First-principles data

crystal & system & theory & remark & ionic polarization from formal charges [μC/cm²] \\
\hline
anatase cell of 16 TiO$_2$ units in which beryllium replaces 1 of the titanium atoms and 1 oxygen atom is missing & lowest-energy configuration found, zero stress, space group P1, axes of the ideal anatase cell with a ≤ b & LDA & not checked against measurements; the cell is polar, so this may be a frozen ferroelectric's response; includes local shifts around the defects & 6.0 \\
germanium-alloyed rutile TiO$_2$ containing 1 Ge in place of Ti per 8 formula units & (001) thin film, +2% in-plane biaxial strain, P$\bar{1}$ structure, parent rutile axes a ≤ b & r2SCAN+rVV10 & not checked against measurements; functionals disagree on whether it's polar; undoped rutile TiO2 comes out much too soft; includes local shifts around the defects & 0.0 \\
perovskite phase of SrTiO$_3$ & coherent epitaxial (001) film on SrVO$_3$ substrate, space group I4cm, axes a$_{pc}$ ≤ b$_{pc}$ & r2SCAN+rVV10 & not checked against measurements; the cell is polar, so this may be a frozen ferroelectric's response; omits the quantum motion that keeps real SrTiO3 non-polar & 15.8 \\
Y-substituted perovskite CaTiO$_3$ (1 Y_Ti + 1 H_i per 8 f.u.) & minimum-energy configuration among those sampled, fully optimized, P1 symmetry, a ≤ b ≤ c in pseudocubic notation & r2SCAN+rVV10 & not checked against measurements; the cell is polar, so this may be a frozen ferroelectric's response; includes local shifts around the defects & 12.5 \\
perovskite SrTiO3 with 6 Zr for Ti in 8 formula units & one quasi-random cell, stress-free, space group P21, pseudocubic axes a ≤ b ≤ c & LDA & not checked against measurements; the cell is polar, so this may be a frozen ferroelectric's response; omits the quantum motion that keeps real SrTiO3 non-polar; includes local shifts around the defects & 5.8 \\
rutile TiO2 with 1 Te for Ti in 16 formula units & stress-free, space group Fmm2, the ideal rutile cell's axes a ≤ b & r2SCAN+rVV10 & not checked against measurements; functionals disagree on how polar it is; the cell is polar, so this may be a frozen ferroelectric's response; its symmetry isn't settled; undoped rutile TiO2 comes out much too soft; includes local shifts around the defects & 3.2 \\
perovskite phase of SrTiO$_3$ & (001) film at +2% biaxial strain, space group Ima2, pseudocubic axes a ≤ b & LDA & not checked against measurements; the cell is polar, so this may be a frozen ferroelectric's response; omits the quantum motion that keeps real SrTiO3 non-polar & 22.6 \\
perovskite phase of KNbO$_3$ & (001) thin film at a biaxial misfit strain of +1%, Amm2 symmetry, a ≤ b in pseudocubic notation & r2SCAN+rVV10 & not checked against measurements; the cell is polar, so this may be a frozen ferroelectric's response & 27.5 \\
rutile TiO$_2$ supercell (12 formula units) containing 1 oxygen vacancy and 1 Pb substituting for Ti & lowest-energy configuration found, zero stress, space group Pm, axes of the ideal rutile cell with a ≤ b & r2SCAN+rVV10 & not checked against measurements; the rutile cell is partly reconstructed; the rutile cell can't hold a distortion that may lower it; the cell is polar, so this may be a frozen ferroelectric's response; undoped rutile TiO2 comes out much too soft; includes local shifts around the defects & 15.1 \\
rutile TiO$_2$ supercell (8 formula units) containing 1 oxygen vacancy and 1 Mg substituting for Ti & IrO$_2$-clamped (110) epitaxial film, most stable arrangement identified, space group Cm, ideal rutile axis convention with a ≤ b & r2SCAN+rVV10 & not checked against measurements; functionals disagree on whether it's polar; for one orientation of the dopants; the cell is polar, so this may be a frozen ferroelectric's response; undoped rutile TiO2 comes out much too soft; includes local shifts around the defects & 30.8 \\
perovskite SrTiO$_3$ supercell of 8 formula units with 1 O replaced by N and another 1 by F & minimum-energy configuration among those sampled, fully optimized, P1 symmetry, a ≤ b ≤ c in pseudocubic notation & r2SCAN+rVV10 & not checked against measurements; functionals disagree on how polar it is; the cell is polar, so this may be a frozen ferroelectric's response; its symmetry isn't settled; omits the quantum motion that keeps real SrTiO3 non-polar; includes local shifts around the defects & 9.3 \\
rutile TiO2 with 5 Sn for Ti in 8 formula units & one quasi-random cell, stress-free, space group Imm2, the ideal rutile cell's axes a ≤ b & r2SCAN+rVV10 & not checked against measurements; the cell is polar, so this may be a frozen ferroelectric's response; undoped rutile TiO2 comes out much too soft; includes local shifts around the defects & 5.9 \\